DFT results

HSE06 predicts that Sr₂ZnS₃ (Pnma) has a calculated maximum gap around the Fermi energy of 3.380 eV and a calculated electronic gap between occupied and empty levels of 3.380 eV.
r2SCAN+D3(BJ)-ATM gives a Mg₄Zn₃(0001) slab (P6₃/m) (11.5 Å film) a WF of 3.91 eV.
HISS gives a (112̄0)-oriented film of gadolinium diboride (GdB₂) (about 8 Å thick, with Y for the outermost Gd) a WF of 3.03 eV.
MACE-MPA-0 (machine-learned potential) gives Ta₃NbIr₅ (Imm2) a Voigt–Reuss–Hill shear modulus of 103.0 GPa, a Young's modulus E in the Hill approximation of 273.4 GPa, a frequency of the highest optical mode at Γ in the computed cell of 172.7 1/cm, an E_mix (ref. Ta₄Ir₅ and Nb₄Ir₅, both I4/mmm) of -8.514 meV per atom, a Hill-averaged Poisson ratio of 0.328 and a polycrystalline longitudinal sound velocity of 4.642 km/s.
r2SCAN+rVV10+SOC gives Zn substituting for Al (next to 2 Co and 6 Ru) in Ru2CoAl3 (Fmmm) (1 in 12) a substitution energy of 1.69 eV.
HSE06 gives a sheet of SnZnS2 (P63mc) (1 layer) a calculated band-gap energy of 1.50 eV.
r2SCAN gives neutral interstitial indium in Mg₃Rh₃In (R3̄m) (28-atom cell) a largest atomic shift in the host crystal of 2.651 Å.
PBEsol gives a Ti₂Se(001) slab (C2/m) (9.1 Å film) a density of electronic states g(E) within roughly 0.2 eV on either side of the Fermi level of 0.897 states/eV per atom.
HSE12s+SOC gives LaInO (P4/nmm) a density of electronic states g(E) within roughly 0.4 eV on either side of the Fermi level of 0.375 states/eV per atom.
PBEsol predicts that the (001) surface of La4Pd2Ag5 (P2/m) (8.9 Å film) has a density of electronic states g(E) within roughly 0.2 eV on either side of the Fermi level of 0.802 states/eV per atom.
r2SCAN gives a RuRhAl₂(110) slab (Fm3̄m) (8.4 Å film) an average nearest-neighbor distance of 2.550 Å, a slab thickness between the outermost nuclei of 6.262 Å and a separation of the closest pair of atoms of 2.529 Å.
HSE06 predicts that a neutral Al-on-In antisite in Zr2Pd2Ag2InAl (P-4m2) (32-atom cell, from the pure elements) (remark: doubtful: it includes the strain energy of another functional's geometry) has an E_form of -0.12 eV.